crystal & space group & method & result \\
\hline
Rb3Mn2Cl4F3 & Imm2 & r2SCAN+U & average QTAIM charge of Rb 0.87 e; average QTAIM charge of Mn 1.57 e; average QTAIM charge of Cl -0.81 e; average QTAIM charge of F -0.84 e \\
Cu3OF5 & P-1 & DFT-HSE06 & computed minimum vertical gap between the valence and conduction bands 1.67 eV \\
C26H32N6NiO8 & P-1 & r2SCAN+rVV10 shifted to the HSE06 gap & n(589 nm) at 4° from the b axis 1.77; refractive index (589 nm, 16° from c) 1.84; refractive index n for 589 nm light polarised nearly normal to the b–c plane 1.87 \\
ScCu4Ga2 & R-3m & DFT-r2SCAN & imaginary part of the interband dielectric function at 3 eV 8.8; imaginary part of the interband dielectric function at 5 eV 8.4 \\